First-principles data

Crystal & Space group & System & Method & Volume [Å³ per atom] \\
\hline
Pt₂NbSe₄Te₂ & Cm, monoclinic & +1% [010] uniaxial strain & rev-vdW-DF2 & 23 \\
AuCa₂O₂Cl & R3̄m, rhombohedral & +2% (0001) biaxial strain & GGA-PBEsol & 19 \\
Bi₄Au₃AgO₈ & R3̄m, rhombohedral & - & MACE-MPA-0 (machine-learned potential) & 19 \\
MgCd3ZnS3Se2 & Cm & Cm order with 37% unlike pairs & SevenNet-0 (machine-learned potential) & 26 \\
Ag2Nb2SeS5 & Cm & - & GGA-PBEsol & 18 \\
Hf₆CN₂ & P3̄1m, trigonal & -0.5% (101̄0) biaxial strain & HSE & 16 \\
InGa2AlSb4 & I-4 & - & SCAN & 30 \\
InScY₂N & P4/mmm, tetragonal & - & r²SCAN & 21 \\